Computed values

| Crystal | Symmetry | System | Method | Result | experiment |
|---|---|---|---|---|---|
| PbGe3Te4 | R3m | at 3 GPa | r2SCAN meta-GGA | optical absorption threshold at 10 per micron 1.046 eV; R(589 nm) 62.91 %; RI at 589 nm 5.003; imaginary refractive index (589 nm) 4.234; RI at 193 nm 0.975; imaginary refractive index (193 nm) 2.039 | - |
| YFe2O6 | P-31m, No. 162 | - | HSE06 hybrid DFT | magnetic moment 0.56 μB/atom | - |
| TiCo4Ge3 | I4/mmm, No. 139 | - | optB88-vdW | electronic density of states near the Fermi level (within about 0.2 eV) 0.910 states/eV per atom; spin polarisation in the vicinity of the Fermi level -44.58 %; maximum spin magnetic moment on a single atom 0.717 μ_B | - |
| BaCaZnSe3 | Cm | - | HSE06 hybrid DFT | calculated bandgap energy 2.74 eV | - |
| RbKP6 | P4/mcc | - | HSE06 hybrid DFT | volume 33.6 Å3/atom | - |
| AuS2Br | C222_1, No. 20 | - | rev-vdW-DF2 | volume 26.2 Å3/atom | - |
| BiSe2 | C2/m, No. 12 | - | r²SCAN+D3(BJ) | volume 27.8 Å3/atom | - |
| CdCrSi4O10 | P4/ncc | - | LDA+U | magnetic moment 0.25 μB/atom | - |
| SrRuO3 | I4/mcm, No. 140 | - | r²SCAN-L | electronic density of states near the Fermi level (within about 0.2 eV) 0.288 states/eV per atom; spin polarisation in the vicinity of the Fermi level -77.05 %; maximum spin magnetic moment on a single atom 1.380 μ_B | SrRuO3 (perovskite, Pnma): ordered moment 1.4 μB (for Ru, neutron diffraction) |
| LaLiIn | P63/mmc | - | r2SCAN meta-GGA | theoretical density 5.479 g/cc; nearest-neighbor distance averaged over all atoms 3.115 Å; cell parameter a 5.122 Å; lattice constant c 6.952 Å; mean distance d_avg of the 10 nearest atoms from the Li site 3.293 Å | - |
| TaV2Ge2 | P4/mbm, No. 127 | uniaxially strained by -1% along [100] | DFT (PBEsol) | R(589 nm) 53.56 %; RI at 589 nm 3.248; imaginary refractive index (589 nm) 3.151; RI at 193 nm 2.147; imaginary refractive index (193 nm) 2.759 | - |
| In4NP2Sb | P3m1, No. 156 | P3m1 atomic arrangement with 10% mixed pairs | HSE06 hybrid DFT | electronic density of states near the Fermi level (within about 0.4 eV) 0.071 states/eV per atom | - |